DFT results

1. AlBN2 in P-4m2: GW (G0W0@PBEsol) calculated minimum direct energy gap 4.537 eV
2. rock-salt SrSe in Fm-3m, -2.4% uniaxial strain along [110]: DFT (PBEsol) directional harmonic mean hole mass ⟨1/m_h*⟩⁻¹ 0.398 m_e, arithmetic mean of the Voigt and Reuss shear moduli 29.83 GPa, polycrystalline Young's modulus (Hill) 74.05 GPa, E_strain 3.525 meV per atom, applied uniaxial stress (σ > 0 for tension) -1.549 GPa